DFT results

According to r2SCAN meta-GGA, a neutral vacancy on the C sublattice (VC) in ScNiC2 (P4/nmm, #129) (2c site (0.25, 0.25, 0.65), under C-rich conditions) has an E_form of 1.12 eV.